| compound | symmetry | case | method | remark | result |
|---|---|---|---|---|---|
| trigonal Sc3Pd2Ni | P-3m1 | - | PBEsol | - | average volume per atom 16.8 A^3/atom |
| rhombohedral MgScPd4Sn2 | R-3m | neutral antisite Mg on the Sc sublattice (Mg_Sc), 32-atom simulation cell, with respect to the elemental phases | r2SCAN+SOC | doubtful: it includes the strain energy of another functional's geometry | formation energy E_f 0.88 eV |
| PdCu7 | Fm-3m | - | SCAN+rVV10 | - | electronic density of states near the Fermi level (within about 0.4 eV) 0.261 states/eV per atom |
| trigonal TaNbN | P-3m1 | - | r2SCAN | - | length of lattice vector a 3.102 angstrom; unit cell dimension c 9.727 angstrom |